Computed values

Q: What does transition-state theory on HSE06-D3(BJ)//r2SCAN+rVV10 give for the reaction SiH4(g) + Cl* → H* + SiH3Cl(g) (exchange with a surface group; the two bonds swap partners) at a surface Si atom that is rebonded to a step on Cl-covered Si(001)-2×1 with rebonded SB steps (4.73 nm² cell) (remark: not checked against measurements)?
A: The log10 of the rate of crossing the barrier in s⁻¹ (from the gas at 1 Torr, per free site, 400 °C) is -7.2, the log10 of the rate of crossing the barrier in s⁻¹ (from the gas at 1 Torr, per free site, 600 °C) is -4.7, the log10 of the rate of crossing the barrier in s⁻¹ (from the gas at 1 Torr, per free site, 800 °C) is -3.2, the log10 of the rate of crossing the barrier in s⁻¹ (from the gas at 1 Torr, per free site, 1000 °C) is -2.1, the log10 of the rate constant of crossing the barrier in s⁻¹ (from the adsorbed state, 400 °C) is 0.0 and the log10 of the rate constant of crossing the barrier in s⁻¹ (from the adsorbed state, 600 °C) is 2.7.

Task: estimate the r2SCAN-D4/SMD//B3LYP-D4 result for the Si-O hydrolysis step in acidic wet etching of low-k OSG (modeled by the Si(CH$_{3}$)$_{2}$(OH)-OSiH$_{3}$ cluster) with aqueous H$_{3}$O⁺ (3 additional explicit water molecules, 1 M etchant, associative mechanism) (remark: this method missed its lab check; the change with temperature is unreliable; probably too high, as the hydronium must stay beside the bond).
Answer: log10 of the Eyring rate per bond in s⁻¹ (80 °C, 1 mol/L of etchant) -3.7 and log10 of the Eyring rate per bond in s⁻¹ (160 °C, 1 mol/L of etchant) -2.5

Q: What does RPBE give for the (102)[010] symmetric tilt grain boundary in θ-CuAl2 (remark: not checked against measurements; sensitive to the k-points)?
A: The grain boundary energy is 0.310 J/m².

Q: What does ωB97M-V//ωB97X-D3(BJ) give for the gas-phase dissociation WCl5(OEt)⁻ → WCl5⁻ + OEt (remark: not checked against measurements; far from the other functionals; a structure keeps a stray imaginary mode)?
A: The dissociation energy at 0 K is 3.00 eV.

Task: estimate the r2SCAN result for the $\mathrm{C_{i}}$ defect in ordered In$_{0.125}$Al$_{0.875}$N (space group Cm) (chemically ordered alloy) (remark: the spin is unsure; a lower state may be missing).
Answer: local moment on the C atom (charge +1, in its PAW sphere) 0.14 μB, local moment on the C atom (charge 0, in its PAW sphere) 0.39 μB and local moment on the C atom (charge -1, in its PAW sphere) 0.13 μB

Q: What does one-shot HSE06 on r2SCAN+rVV10 orbitals and geometries give for an m-Hf$_{0.5}$Zr$_{0.5}$O$_{2}$ (100) slab in vacuum (P21/c, 6 cation layers) (alternating Hf/Zr planes, (1×2) surface cell, no adsorbates) (remark: not checked against measurements; the k-mesh can miss a band edge)?
A: The electron affinity (from the bulk band edge, mean of both faces) is 3.12 eV.

Q: What does ωB97M-V//ωB97X-D3(BJ) give for the CH$_{3}$OCF$_{2}$ + F⁺ dissociation channel of isolated CF$_{3}$OCH$_{3}$⁺ (parent molecule: methyl trifluoromethyl ether) (remark: not checked against measurements)?
A: The dissociation energy at 0 K is 11.60 eV.

Q: What does ωB97M-V//ωB97X-D3(BJ) give for the reactant complex of the gas-phase reaction MoO2Br2 + Si(OH)2(OSiH3)2 → MoO(OSi(OH)(OSiH3)2)(OH)Br2 (singlet; second reactant: a molecular model of a geminal silanol; surface modeled: silica) (remark: not checked against measurements)?
A: The enthalpy at 298 K relative to the separated reactants is -44.8 kJ/mol.

Q: What does PBE0-D3(BJ) on r2SCAN+rVV10 geometries give for one NO molecule in hydrogenated amorphous carbon (a-C:H, 36 at.% H, C$_{96}$H$_{54}$ cell) (remark: not checked against measurements; the glass is a bond-switching model; the search can miss sites where the gas takes an electron or reacts; in some cells a lower path may be missing, or the barrier is only a lower bound for its path, or the gas reacts beyond the saddle)?
A: The barrier to permeation (highest point of the easiest path through the glass, relative to the free gas, median over 5 cells) is 1.38 eV and the barrier to diffusion (highest point of the easiest path through the glass, relative to the lowest site, median over 5 cells) is 1.37 eV.

Task: estimate the HSE06 + Boltzmann transport with a constant relaxation time result for InP$_{3}$ (space group R-3m) (cell and coordinates from the r²SCAN meta-GGA) (remark: the same calculation in r2SCAN missed its lab check on Hall coefficients for a constant mean free path; the mean Hall coefficient's sign depends on the scattering that is assumed).
Answer: ordinary weak-field Hall coefficient at 295 K (negative if electron-like) (field along a) -106 ×10⁻¹⁰ m³/C, ordinary weak-field Hall coefficient at 295 K (negative if electron-like) (field along c) -113 ×10⁻¹⁰ m³/C and ordinary weak-field Hall coefficient at 295 K (negative if electron-like) (averaged over directions) -108 ×10⁻¹⁰ m³/C

Task: estimate the rev-vdW-DF2 result for substitutional C at the Ti site 1.8 Å below the Si-terminated C54-TiSi$_{2}$(111) surface (carbon atom shifts off its nominal site on relaxing, crystal axes a < b < c) (remark: this method missed its lab check on pure metals; the clean surface is partly reconstructed).
Answer: substitution energy (C taken from gaseous CH4 minus 2 H2, Ti returned to solid Ti) 5.01 eV

Q: What does optB88-vdW//rev-vdW-DF2 give for the dissociation of adsorbed SiHF$_{3}$ into adsorbed SiF$_{3}$ and H on Ir(111) (remark: the same calculation in rev-vdW-DF2 missed its lab check; the path may rise further; it probably has a faster way to split; only an estimate, as no saddle converged)?
A: The activation barrier from the adsorbed reactant is 0.00 eV and the energy of the transition state relative to the gas-phase reactant is -0.29 eV.